According to r²SCAN, EuBO3 in P21 has a net spin moment of 1.20 μ_B/atom.
According to r²SCAN, NaHClF in Ima2, orthorhombic has a formation energy of -1.82 eV per atom.
At the r²SCAN level, gamma-sodium ferrite shows a maximum altermagnetic splitting ΔE_max of 0.17 eV, a mean altermagnetic band splitting of 0.023 eV and an energy gain of the most stable altermagnetic configuration over the lowest non-altermagnetic one of 180.5 meV per magnetic atom.
According to r²SCAN, V2CH in P-3m1 has a net spin moment of 0.00 μ_B/atom.
At the r²SCAN level, TiNiAs in F-43m, cubic shows a formation energy of -0.69 eV per atom.
At the r²SCAN level, U2B2N in R-3m, rhombohedral shows a largest local moment of 1.05 μB, a magnetic polarization J of 0.00 T, an absolute DOS spin polarization at E_F of 0.0 % and an energetic preference for ferromagnetism over the lowest-lying alternative ordering of -13 meV per magnetic atom.
According to LDA, hexagonal Mn3Ga has a noncollinear (NCL) energy gain ΔE vs. the lowest collinear (CL) state of 32.0 meV per magnetic atom, a noncollinear stabilization energy with the crystal structure held fixed of 41.4 meV per magnetic atom, an energy gain of noncoplanar order over the lowest coplanar or collinear state of 0.0 meV per magnetic atom, an energy lowering from the trial's own spin structure to the most stable one found, whether collinear or non-collinear of 32.0 meV per magnetic atom, a spin-spin angle θ_ij of the nearest noncollinear pair of 120 deg and a resultant moment per magnetic site with spin orientations relaxed of 0.00 μB.
According to r²SCAN, Li2Hg2O3 in Cmcm, orthorhombic has a formation energy of -1.13 eV per atom.